DFT results

compound  symmetry  case  theory  remark  result
orthorhombic Ba2PbAs2  #36  -  r²SCAN+D3(BJ)  doubtful: it includes the strain energy of another functional's geometry  formation energy per atom -1.03 eV atom⁻¹
trigonal Fe3Co2Ni  #164  under biaxial strain of +2.25% in the (0001) plane, other dimensions fixed  PBEsol  -  near-Fermi-level density of states (DOS, window half-width ≈ 0.2 eV) 1.247 states/eV per atom; degree of spin polarisation around E_F -75.53 %; highest spin magnetic moment among all atomic sites 2.753 μB; ⟨σ_∥⟩ (tension positive) 9.964 GPa
rhombohedral IrNiSi4  #166  cell parameters taken from CoNiSi4  PBE  -  near-Fermi-level density of states (DOS, window half-width ≈ 0.4 eV) 0.209 states/eV per atom
hexagonal TaN  #194  -  PBE+rVV10L  doubtful  ⟨v_F⟩ 4.128 10⁵ m/s